DFT results

Formula	Symmetry	Case	Functional	Remark	Result
Ge5Si6Sn5	P1, No. 1	-	PBEsol+D3(BJ)	-	theoretical gap between filled and empty levels 0.000 eV
hexagonal GST147	-	Si incorporated on the Sb sublattice (SiSb) (site 1 of 2), 1 of 16 replaced	rVV10	-	theoretical gap between filled and empty levels 0.000 eV
Nb3Al2C	P4132	Cr substituting for Nb, 1 in 24	HSE06 hybrid DFT	doubtful: the moment doesn't fit the electron count, so bands are partly filled on this k-mesh	theoretical gap between filled and empty levels 0.000 eV; net spin moment of the cell 2.001 μB; largest spin moment on one atom 3.011 μB
BrCl3PdTl2	Amm2, No. 38	-	HSE06 hybrid DFT	-	theoretical gap between filled and empty levels 2.255 eV
HfSe4Ti	Imma, No. 74	neutral Se self-interstitial (Se_{i}), calculated in a cell of 24 atoms	HSE06 hybrid DFT	doubtful: the moment doesn't fit the electron count, so bands are partly filled on this k-mesh	theoretical gap between filled and empty levels 0.000 eV; net spin moment of the cell 1.25 μB; largest spin moment on one atom 0.554 μB
δ-gallium(II) selenide	P6_3mc, No. 186	Pb incorporated on the Ga sublattice (PbGa) (site 2 of 4), 1 of 24 replaced	HSE06+D3(BJ)	-	theoretical gap between filled and empty levels 0.167 eV; largest spin moment on one atom 0.132 μB
GeOSr3	Imma, No. 74	neutral Ge self-interstitial (Ge_{i}), calculated in a cell of 30 atoms	HSE06 hybrid DFT	-	theoretical gap between filled and empty levels 0.000 eV
cubic perovskite cesium strontium trifluoride	-	S incorporated on the F sublattice (SF), 1 of 21 replaced	RS-DDH	-	theoretical gap between filled and empty levels 4.603 eV; net spin moment of the cell 1 μB; largest spin moment on one atom 0.793 μB
In3Ga2P4Sb	P1	neutral Ga-on-Sb antisite, 40-atom cell	DFT (PBEsol)	doubtful	theoretical gap between filled and empty levels 0.000 eV
scheelite-type strontium molybdate(VI)	-	Y incorporated on the Mo sublattice (YMo), 12.5% Y doping	HISS	-	theoretical gap between filled and empty levels 1.092 eV; net spin moment of the cell 3 μB; largest spin moment on one atom 0.694 μB
Sn3Sr5	Fmmm, No. 69	Si incorporated on the Sn sublattice (SiSn) (8-fold site), 1 of 12 replaced	r2SCAN+D3(BJ)	-	theoretical gap between filled and empty levels 0.000 eV
As4Ga7HgP4	P1, No. 1	intermediate pair configuration	r2SCAN meta-GGA	-	theoretical gap between filled and empty levels 0.000 eV
α-arsenic(III) telluride	-	Re incorporated on the Te sublattice (ReTe) (site 1 of 3), 1 of 18 replaced	HSE06 hybrid DFT	-	theoretical gap between filled and empty levels 0.000 eV
Al3GaIn2P6	P3m1, No. 156	Pb incorporated on the In sublattice (PbIn) (site 1 of 2), 1 of 6 replaced	HSE06 hybrid DFT	-	theoretical gap between filled and empty levels 0.153 eV; largest spin moment on one atom 0.119 μB
Ga5Al3As7Sb	Pm	neutral As vacancy (site 2 of 7), 32-atom cell	HSE06 hybrid DFT	-	theoretical gap between filled and empty levels 0.000 eV
CuK4O2RbSe	P4/mmm, No. 123	Cs incorporated on the Rb sublattice (CsRb), 1 of 4 replaced	r2SCAN meta-GGA	-	theoretical gap between filled and empty levels 1.454 eV